molybdenum mononitride (space group No. 194) by DFT (r2SCAN) → density of states N(E) averaged over approximately EF ± 0.2 eV 0.365 states/eV per atom
Hf2Nb2CrN5 (space group No. 139), +1.2% (001) biaxial strain by PET-OMat-S (machine-learned potential) → atomic volume 11.2 Å3/atom
MgCuO2 (space group No. 99) by rev-vdW-DF2 → atomic volume 13.1 Å3/atom
thallium calcium chloride (space group No. 221), with the lattice vectors of CsCaCl3 by GW (G₀W₀@PBE) → theoretical band gap Eg 5.99 eV
BaCd2P2 (space group No. 164), -0.8% (0001) biaxial strain by CHGNet 0.3.0 (machine-learned potential) → atomic volume 26.2 Å3/atom
Tl2Ba2CuO6 (space group Cmce) by PBE+D3 → theoretical band gap Eg 0.00 eV
LaBiSc2O6 (space group P3m1), at 7.5 GPa by DFT-PBE → a 3.617 Å, unit-cell parameter c 11.62 Å, density ρ 6.732 g/cc, mean nearest-neighbour distance 2.189 Å, shortest La nearest-neighbour distance 2.293 Å, first-shell La bond distance (max.) 2.481 Å
HfSSe, 2D sheet, +2.25% equibiaxial in-plane strain by DFT-PBE (remark: without LO-TO splitting) → highest Γ-point phonon frequency 288 cm⁻¹
InC (space group No. 225) by DFT (LDA) → compression modulus 153 GPa
2H-chromium diselenide, -2% (0001) biaxial strain by DFT (LDA) (remark: without LO-TO splitting) → highest Γ-point phonon frequency 419 cm⁻¹
TaSnSe4 (space group No. 187) by rev-vdW-DF2 → atomic volume 24.1 Å3/atom
ScCu2InO4 (space group No. 12), -0.75% (001) biaxial strain by DFT-PBEsol → first-shell O bond distance (max.) 1.813 Å, out-of-plane strain ε⊥ for the (001) orientation 0.849 %